First-principles data

Crystal	Functional	Remark	Result
interstitial H in amorphous Ga-Zn oxide (Ga:Zn = 1:2)	HSE	a learned potential made the glass; not checked against measurements; in r2SCAN it would probably ionise first at some sites	site-to-site variation (standard deviation) of the lowest single-step migration energy, H moving among metals at charge -1 0.33 eV
O vacancy trapping two H in amorphous InGaZnO4 prepared by cooling at 3 K/ps	r²SCAN	a learned potential made the glass; not checked against measurements; in r2SCAN it would probably ionise first at some sites	site-to-site variation (standard deviation) of the lowest single-step migration energy, H moving among metals at charge 0 0.29 eV; site-to-site variation (1σ) in the lowest single-hop activation barrier for 2 metal–H → metal–H + hydroxyl with net charge 0 0.39 eV; H2 formation barrier standard deviation over sites (lowest single hop from two metal-bound H, defect charge 0) 0.14 eV